{"compound": "triclinic Mg5Pd4In4", "space_group": "P-1, No. 2", "system": "neutral magnesium-on-indium antisite defect (MgIn), pure-element reservoirs, 26-atom supercell", "method": "r2SCAN+SOC", "remark": "doubtful: it includes the strain energy of another functional's geometry", "formation energy [eV]": -0.23}
{"compound": "orthorhombic CsSc2F7", "space_group": "Cmmm, No. 65", "system": "neutral fluorine-site vacancy (VF) (site 2 of 3), pure-element reservoirs, 30-atom supercell", "method": "r2SCAN meta-GGA", "formation energy [eV]": 6.88}
{"compound": "orthorhombic Ba3Ge4", "space_group": "Cmmm, No. 65", "system": "neutral barium-site vacancy (VBa) (site 2 of 5), 28-atom host supercell, Ba-rich regime", "method": "PET-OMat-S+D3(BJ) (machine-learned potential)", "formation energy [eV]": 2.74}
{"compound": "LaScNi10", "space_group": "Pmmm", "system": "neutral La-on-Ni antisite (site 1 of 5), 24-atom cell, from the pure elements", "method": "r2SCAN meta-GGA", "formation energy [eV]": 1.95}
{"compound": "MgCd6ZnSe8", "space_group": "I-4m2", "system": "neutral O interstitial, 32-atom cell, from the pure elements", "method": "MACE-MPA-0 (machine-learned potential)", "formation energy [eV]": -0.38}
{"compound": "rhombohedral La2PoH4", "space_group": "R-3m, No. 166", "system": "neutral hydrogen-site vacancy (VH) (6-fold site), pure-element reservoirs, 49-atom supercell", "method": "N12", "remark": "doubtful: it includes the strain energy of another functional's geometry", "formation energy [eV]": 0.80}
{"compound": "monoclinic In3GaAl2Sb6", "space_group": "P2, No. 3", "system": "neutral indium-site vacancy (VIn) (site 2 of 2), pure-element reservoirs, 24-atom supercell", "method": "DFT (PBEsol)", "formation energy [eV]": 2.23}
{"compound": "orthorhombic ordered In0.8Ga0.2As0.8Sb0.2", "space_group": "Imm2, No. 44", "system": "neutral gallium-on-indium antisite defect (GaIn) (site 1 of 4), pure-element reservoirs, 30-atom supercell", "method": "DFT (PBEsol)", "formation energy [eV]": -0.16}
{"compound": "hexagonal ordered SrGa1.5Al0.5", "space_group": "P-6m2, No. 187", "system": "neutral aluminum interstitial (Al_i), pure-element reservoirs, 24-atom supercell", "method": "PBEsol+D3", "remark": "doubtful: it includes the strain energy of another functional's geometry", "formation energy [eV]": 0.68}
{"compound": "triclinic BiInTe3", "space_group": "P-1, No. 2", "system": "neutral bismuth-site vacancy (VBi), pure-element reservoirs, 30-atom supercell", "method": "r2SCAN+rVV10", "remark": "doubtful: it includes the strain energy of another functional's geometry", "formation energy [eV]": 1.40}
{"compound": "Sc5Ti3N8", "space_group": "R-3m", "system": "neutral N vacancy (next to 4 Sc and 2 Ti), 32-atom cell, from the pure elements", "method": "HSE06 hybrid DFT", "remark": "doubtful: it includes the strain energy of another functional's geometry", "formation energy [eV]": 3.91}
{"compound": "yavapaiite-type BaZrP2O8", "system": "neutral oxygen interstitial (O_i), pure-element reservoirs, 36-atom supercell", "method": "AM05", "formation energy [eV]": 1.51}
{"compound": "Ca2Mg3Au2Ga", "space_group": "Cm", "system": "neutral Mg vacancy (next to 3 Au, 5 Ca and 4 Mg), 48-atom cell, from the pure elements", "method": "r2SCAN+SOC", "remark": "doubtful: it includes the strain energy of another functional's geometry", "formation energy [eV]": 1.42}
{"compound": "orthorhombic V6WGe", "space_group": "Amm2, No. 38", "system": "neutral germanium-on-vanadium antisite defect (Ge_V) (site 3 of 4), pure-element reservoirs, 32-atom supercell", "method": "r2SCAN meta-GGA", "formation energy [eV]": 0.38}
{"compound": "SrCaCu2P2", "space_group": "P-3m1", "system": "neutral Ca vacancy, 24-atom cell, from the pure elements", "method": "r2SCAN+rVV10", "formation energy [eV]": 3.92}
{"compound": "monoclinic HfSn3S5Se3", "space_group": "Pm, No. 6", "system": "neutral selenium-site vacancy (VSe) (next to 1 Hf and 2 Sn), pure-element reservoirs, 36-atom supercell", "method": "r2SCAN+D3(BJ)", "formation energy [eV]": 2.14}